DFT results

At the DFT (PBEsol) level, Ti on the vanadium site in VLiN2 (I-42d, tetragonal) (1 in 10) (remark: doubtful) shows a net spin moment of the cell of 0.388 μB and a largest spin moment on one atom of 0.021 μB. At the PBEsol+D3(BJ) level, a neutral Rb vacancy defect (4-fold site) in ordered Rb2Se0.5Te0.5 (R-3m, rhombohedral) (24-atom cell) shows a net spin moment of the cell of 1 μB and a largest spin moment on one atom of 0.212 μB. According to DFT (PBEsol), a neutral Zn-on-Br antisite defect in Zn2RbBO3Br2 (R32, rhombohedral) (36-atom cell) has a net spin moment of the cell of 1 μB and a largest spin moment on one atom of 0.144 μB. At the HSE06 hybrid DFT level, a neutral P vacancy defect (7-fold site) in Cu2Mg2Ca3P4 (P-3m1, trigonal) (33-atom cell) (remark: doubtful) shows a net spin moment of the cell of 0.500 μB and a largest spin moment on one atom of 0.016 μB. At the DFT-LDA level, a neutral Cs interstitial in BiPbCsCl6 (P312, trigonal) (27-atom cell) (remark: doubtful) shows a net spin moment of the cell of 0.249 μB and a largest spin moment on one atom of 0.034 μB. According to r2SCAN meta-GGA, As on the Te site in Ag2TeI4 (I4/m, tetragonal) (1 in 4) has a net spin moment of the cell of 0.997 μB and a largest spin moment on one atom of 0.409 μB. At the DFT (PBEsol) level, a neutral Br vacancy defect (site 2 of 2) in cesium copper tribromide (I4/mmm, tetragonal) (30-atom cell) shows a net spin moment of the cell of 0.972 μB and a largest spin moment on one atom of 0.266 μB. At the r2SCAN meta-GGA level, Mn substituting for Si (site 2 of 2) in α-SrSiO3 (C2/c) (1 in 6) shows a net spin moment of the cell of 3 μB and a largest spin moment on one atom of 2.407 μB. At the vdW-DF-cx level, a neutral Tl vacancy defect in TlRbS (C2/m, monoclinic) (36-atom cell) shows a net spin moment of the cell of 0.920 μB and a largest spin moment on one atom of 0.094 μB. At the r²SCAN+rVV10 level, Fe on the Sn site in SnIr (P-3m1, trigonal) (1 in 18) (remark: doubtful) shows a net spin moment of the cell of 4.331 μB. According to vdW-DF-cx, a neutral Mn vacancy in Mn2Cr3AlS8 (R-3m) (28-atom cell) (remark: doubtful: the moment doesn't fit the electron count, so bands are partly filled on this k-mesh) has a net spin moment of the cell of 2.655 μB and a largest spin moment on one atom of 4.121 μB. According to DFT (PBEsol), Ge substituting for P (6-fold site) in CsRbAuP (Amm2) (1 in 8) has a net spin moment of the cell of 1 μB and a largest spin moment on one atom of 0.211 μB. At the r2SCAN meta-GGA level, a neutral F vacancy defect in gadolinium fluorosulfide (P4/nmm, tetragonal) (24-atom cell) shows a net spin moment of the cell of 57 μB and a largest spin moment on one atom of 7.024 μB. At the r²SCAN+D4 level, a neutral Br vacancy defect (site 2 of 2) in K2CsBr3 (Immm, orthorhombic) (30-atom cell) shows a net spin moment of the cell of 1 μB and a largest spin moment on one atom of 0.024 μB. According to r2SCAN meta-GGA, Cd on the Sc site in AgScRb2F6 (R-3, rhombohedral) (1 in 4) has a net spin moment of the cell of 1 μB and a largest spin moment on one atom of 0.220 μB. At the r²SCAN+rVV10 level, Br on the O site (site 1 of 2) in silica (P6_322, hexagonal) (1 in 24) shows a net spin moment of the cell of 1 μB and a largest spin moment on one atom of 0.187 μB. According to r2SCAN meta-GGA, As on the O site (site 3 of 3) in ScLi3B2O6 (P2_1/c, monoclinic) (1 in 24) has a net spin moment of the cell of 1 μB and a largest spin moment on one atom of 0.248 μB. According to r²SCAN+rVV10, Pb on the In site (next to 3 As and 1 Sb) in Al6In2AsSb7 (P3m1, trigonal) (1 in 6) (remark: doubtful) has a net spin moment of the cell of 0.250 μB and a largest spin moment on one atom of 0.027 μB. At the DFT (PBEsol) level, Bi substituting for Ti in MgLu2TiO6 (P21/c) (1 in 4) shows a net spin moment of the cell of 1 μB and a largest spin moment on one atom of 0.162 μB. According to AM05, W on the Cu site in hexagonal β-CuCNS (1 in 8) (remark: doubtful: the moment doesn't fit the electron count, so bands are partly filled on this k-mesh) has a net spin moment of the cell of 0.787 μB and a largest spin moment on one atom of 0.367 μB. According to vdW-DF2, Zr on the Ba site (6-fold site) in palmierite-type barium orthovanadate (16.7% Zr) has a net spin moment of the cell of 2 μB. At the r²SCAN+rVV10 level, Ga on the Ge site in copper cobalt germanium sulfide (I-42m, tetragonal) (1 in 4) (remark: not the ground state; doubtful: the moment doesn't fit the electron count, so bands are partly filled on this k-mesh) shows a net spin moment of the cell of 11.77 μB and a largest spin moment on one atom of 2.315 μB. According to r2SCAN meta-GGA, Cu on the Cd site in CdGe2O5 (P-1, triclinic) (1 in 4) has a net spin moment of the cell of 1 μB and a largest spin moment on one atom of 0.704 μB. At the r²SCAN+rVV10 level, Co on the Fe site in iron(III) fluoride (I4_1/amd, tetragonal) (1 in 8) shows a net spin moment of the cell of 1 μB and a largest spin moment on one atom of 4.151 μB.